{"compound": "PmRu₂P₂", "space_group": "I4/mmm", "method": "DFT-r2SCAN", "remark": "4f moments left out", "net magnetic moment [μB/atom]": 0.00}
{"compound": "SrIr₂BP", "space_group": "P4/nmm", "method": "a learned potential, on a structure that the potential relaxed and DFT didn't", "volume by a learned potential, on a structure that it relaxed and DFT didn't [Å³ per atom]": 16.76, "formation energy by a learned potential, on a structure that it relaxed and DFT didn't [eV per atom]": -0.689, "energy above rivals by a learned potential, on a structure that it relaxed and DFT didn't [meV per atom]": 62}
{"compound": "SrMg₂Pt", "space_group": "Cmcm", "method": "DFT-r2SCAN", "highest vibration at Γ, without the longitudinal shift [cm⁻¹]": 272, "lowest optical vibration [cm⁻¹]": 54, "frequency of Sr in step with its own copies [cm⁻¹]": 98}
{"compound": "LiMg₂Pt₃Sb₃", "space_group": "Imm2", "method": "DFT-r2SCAN", "volume [Å³/atom]": 20.3}